Computed values

We ran rev-vdW-DF2 on the iridium complex Ir(cyclo-CCHCHCHCH)(CH2CHCHCH2) adsorbed on the (111) face of Ir (remark: this method missed its lab check) and found that its formation energy (against Ir(s), CH4(g) and H2(g)) is 7.76 eV.
We ran r²SCAN+rVV10 on the reaction In* + F* + HCOOH(g) → In(HCOO)* + HF(g) at a top In atom (originally bonded to 6 F) on InF3 (01-12) surface (1.17 nm² surface cell) (remark: not checked against measurements) and found that its reaction energy of the ligand's uptake is -0.64 eV.
We ran r²SCAN + defect scattering theory on an Al-on-Ni substitution (AlNi) in NiSi2 (space group Fm-3m, no. 225) (remark: not checked against measurements; the real crystal may never be dilute in its defects) and found that its residual resistivity in the dilute limit is 9.73 μΩ cm per at.%.
When the gas-phase reaction Al(dmap)I2 → Al(CH3)I2 + CH3N(CH3)CH2CHO (dmap: 1-dimethylamino-2-propoxide) is calculated with transition-state theory on ωB97M(2)//PBE0-D3(BJ) with Lindemann falloff (remark: the same calculation in ωB97M-V missed its lab check on main-group rates; the saddle lies below the separated products), the log10 of the rate constant in s⁻¹ (300 °C, in 100 Pa of N2) is -13.2.
When the reactant complex of the gas-phase reaction Si(CH3)2(N(CH3)2)2 + cyclo[NHSiH2NHSiH2] → Si(CH3)2(N(CH3)2)(cyclo[NSiH2NHSiH2]) + HN(CH3)2 (singlet; second reactant: a molecular model of a silazane ring of two Si; surface modeled: silicon nitride) is calculated with PBE0-D3(BJ)//ωB97X-D3(BJ) (remark: not checked against measurements; a structure keeps a stray imaginary mode), the enthalpy at 298 K relative to the separated reactants is -23.2 kJ/mol.
When the etch step (*N)2(*NH)SiH + HF(g) → (*N)2SiHF···*NH2 (HF adding across the Si-N back bond (to *NH)) on β-Si3N4(0001) surface with 6.0 NH2 groups and 6.0 NH groups per nm² (1.50 nm² surface cell) is calculated with HSE06-D3(BJ)//r²SCAN+rVV10 with a CCSD(T) cluster correction (remark: not checked against measurements), the adsorption energy before reaction (negative if bound) is -0.68 eV and the reaction energy (from the separated reactants to the product) is 0.15 eV.
When iridium interstitial in amorphous Ta36Si14N50 (initial guess: largest voids, structure relaxed, mean across sites) is calculated with r²SCAN (remark: not checked against measurements; a learned potential made the glass; the glass settled further at some sites), the solution energy (against bulk Ir) is 0.37 eV.
When Cu at the coincidence interface of Ir(111) with Ti-terminated TiN(111) (substituting on the most compressed Ir site, one solute atom per 1.02 nm², matched at 16:13 surface cells, rotated by 13.9°, TiN strained by 0.8% and 0.8%) is calculated with r²SCAN (remark: not checked against measurements; an idealized interface, with no sites tried inside the TiN), the segregation energy from a substitutional site in bulk Ir (negative if bound) is -0.28 eV.
When TaN (space group Fm-3m, no. 225) (tensile loading in the [100] direction, uniaxial stress state) is calculated with RPBE (remark: not checked against measurements; in r2SCAN the structure is unstable, or nearly so, even before it's strained; earlier instabilities weren't tested), the engineering tensile strain at the peak stress is 11.3 %.
We ran PW6B95-D3(BJ)//ωB97X-D3(BJ) on the bimolecular gas-phase exchange TaCl5 + BH3 → TaHCl4 + BH2Cl (remark: not checked against measurements) and found that its reaction enthalpy at 298 K is 21.9 kJ/mol.
When atomic O adsorbed on fluorinated bixbyite Y2O3(111), with 9.3 F per nm² (0.52/nm² coverage) is calculated with r²SCAN+rVV10 (remark: one of several forms of this termination), the shortest bond from adsorbate O to surface Y is 2.32 Å and the shortest bond from adsorbate O to surface O is 1.47 Å.
We ran DD-PBE0 on HSE06 geometries on a complex of an Al-on-Si substitution and a N vacancy defect (AlSi–VN) in sinoite (Si2N2O) (charge +1, spin 1/2, about C1 symmetry, nucleus: Al with 1 O at 1.67 Å and 2 N at 1.78 Å, part of the defect, 3.67 Å from the atom with the most spin) (remark: this charge is never the stable one; not fully relaxed) and found that its quadrupole coupling eQVzz/h of ²⁷Al is 30.9 MHz and its net spin on the atom (in its Voronoi cell) is 0.016 electrons.
We ran one-shot HSE06 on r²SCAN+rVV10 orbitals and geometries on an isolated slab with 8 metal-atom layers built from bulk ferroelectric Pca21 Hf0.5Zr0.5O2 in the (010) orientation (polarization along the c axis, alternating Hf/Zr layers, coverage of 2 H2O per 27 Å² on each surface) (remark: not checked against measurements) and found that its energy relative to the bulk monoclinic (P21/c) phase and free H2O at 0 K is 61.2 meV per cation and its energy of the crystal that it was cut from relative to the bulk monoclinic (P21/c) phase is 66.1 meV per cation.
When wurtzite AlN doped with 16.7% La on the cation sites ((0001) epitaxial film, -1% biaxial strain, alloy modeled by one Al40La8N48 SQS) is calculated with PBEsol (remark: not checked against measurements), the static permittivity perpendicular to c (at fixed strain) is 11.79 and the static permittivity along c (at fixed strain) is 13.88.
We ran r²SCAN on an O atom (bonded to 1 In, 1 Ga and 1 Zn; 2.48 Å from the defect) at interstitial H (charge -1; as H on metal; nearest metals Zn at 1.6 Å, Zn at 1.7 Å, Zn at 3.0 Å, Ga at 3.1 Å and Zn at 3.2 Å) in amorphous InGaZnO4 (remark: such values missed their lab check; a learned potential made the glass; usually not the lowest form at this charge) and found that its quadrupole coupling C_Q of ¹⁷O is 3.96 MHz and its field-gradient asymmetry η is 0.67.
We ran HSE06 on Cd_Ga defect in a free-standing GaSe monolayer (remark: a lower bound, as the guest's own compounds aren't counted; not checked against measurements) and found that its formation energy when neutral (Ga-rich, with Cd from hcp Cd) is 1.28 eV and its formation energy when neutral (Se-rich, with Cd from hcp Cd) is -0.14 eV.
We ran r²SCAN+rVV10//PBE0-D3(BJ) on the gas-phase reaction AlHCl2 → AlCl + HCl (remark: the same calculation in ωB97M-V missed its lab check) and found that its reaction enthalpy at 298 K is 235.0 kJ/mol.
We ran HSE06 on r²SCAN geometries on an O atom (bonded to 2 In and 1 Ga at 1.84 to 2.08 Å) in amorphous InGaO_x (In/Ga = 2/1) (quenched, defect-free, sample ID 1) (remark: such values missed their lab check; a learned potential made the glass) and found that its quadrupole coupling C_Q of ¹⁷O is 5.78 MHz.
When aluminum-doped tetragonal Hf0.5Zr0.5O2 (space group P42/nmc) with Al on 12.5% of its cation sites and compensating vacancies on 3.12% of its O sites (in-plane cell vectors of the polar phase's (001) plane scaled by 0% biaxial strain, own orientation of lowest energy, one special quasi-random Hf14Zr14Al4O62 cell) is calculated with HSE06 on r²SCAN+rVV10 geometries (remark: not checked against measurements; the tetragonal cell is distorted, and is tetragonal only on average), the calculated band gap (counting any defect levels) is 5.46 eV.
When the gas-phase reaction Bi(OMe)3 + NH3 → Bi(NH2)(OMe)2 + MeOH is calculated with PBE0-D3(BJ) (remark: not checked against measurements), the reaction enthalpy at 298 K is 31.1 kJ/mol and the reaction entropy at 298 K and 1 bar is 32 J/(mol K).
When the N_O defect in a-In-Ga-O (In/Ga = 3/1) (on a threefold-coordinated O site with Ga (1.81, 1.99 Å) and In (2.10 Å) neighbors in the pristine host) is calculated with HSE06 (relaxed in HSE06) (remark: a learned potential made the glass; not checked against measurements, and a related check on crystals missed; one site in one model; includes a lasting rearrangement of the glass), the reaction energy of filling the O vacancy (negative if favourable) (from ½N2, charge 0 when empty and -1 when filled, Fermi level at the conduction band minimum) is 0.68 eV and the reaction energy of filling the O vacancy (negative if favourable) (from ½N2, charge +2 when empty and -1 when filled, Fermi level at the conduction band minimum) is 0.89 eV.
We ran r²SCAN on r²SCAN+rVV10 geometries on the 180° domain boundary on (10-10) in wurtzite Al0.500Sc0.250Ga0.250N (inversion boundary IDB* with zigzag structure, one sample of random alloy disorder on 216 sites) (remark: not checked against measurements) and found that its wall energy is 204 mJ/m² and its mean barrier for the wall to move one step, held flat is 388 mJ/m².
We ran r²SCAN on an H atom (neighbours In at 1.80 Å (which has 4 O), In at 2.10 Å (5 O); nearest O at 2.54 and 2.78 Å) at an O vacancy holding two H (charge 0; as two H on metals; the missing O was bonded to 2 In and 1 Zn; nearest metals Zn at 1.9 Å, In at 2.0 Å, In at 2.1 Å, In at 3.1 Å and In at 3.4 Å) in amorphous In-Zn oxide (In:Zn = 1:1) (remark: such values missed their lab check, which had only other elements; a learned potential made the glass; includes a lasting rearrangement of the glass) and found that its quadrupole coupling C_Q of ²H is 0.063 MHz and its field-gradient asymmetry η is 0.08.
When the elementary step IrCl(CO)2* → IrCl(CO)* + CO* on IrAl(110) with mixed Al/Ir termination is calculated with r²SCAN+rVV10//rev-vdW-DF2 (remark: the same calculation in rev-vdW-DF2 missed its lab check; the barrier may be too low, as DFT didn't follow the whole path), the activation barrier from the adsorbed reactant is 0.07 eV.